DFT (r2SCAN) gives Fe8VHf3 (space group R3m) (remark: doubtful) a lattice constant a of 4.926 Å and a lattice constant c of 24.10 Å.

DFT (PBEsol) predicts that Pb substituting for Ta in ZnTa2O6 (space group P42/mnm) (1 in 8) has a calculated widest gap near the Fermi level of 2.167 eV and a calculated gap between filled and empty levels of 0.000 eV. Experiment gives undoped ZnTa2O6 (Pbcn) a band gap of 4.36 eV.

DFT (r2SCAN) gives a neutral Te-on-Na antisite in Rb5NaO2Te (space group P4/mmm) (36-atom cell) a mean outward shift of the defect site's first shell of neighbours of -0.009 Å and a largest shift of a host atom of 0.124 Å.

DFT (PBEsol) gives the V_Rh^× defect in RhCuSiS4 (space group Imma) (56-atom cell, μ_i = μ_i(pure element)) a formation energy of 3.87 eV.

r2SCAN+D3(BJ) predicts that the (110) surface of Rh2CuAl (space group Fm-3m) (10.4 Å film) (remark: doubtful) has a density of states within about 0.2 eV of the Fermi level of 0.828 states/eV per atom.

DFT (r2SCAN) predicts that the Ge_Ir^× defect (site 2 of 3) in Ir4Y2GeSi3 (space group P-4m2) (supercell of 30 atoms) has a density of states within about 0.4 eV of the Fermi level of 0.432 states/eV per atom.

DFT (PBEsol) gives Co2AuNi5 (space group I4/mmm) a density of states within about 0.4 eV of the Fermi level of 1.414 states/eV per atom, a spin polarisation near the Fermi level of -74.66 % and a largest spin moment on one atom of 1.735 μB.

DFT (PBEsol) gives a neutral O vacancy in Mn2O3 (space group Ia-3) (40-atom cell, O-rich) a formation energy of 3.62 eV.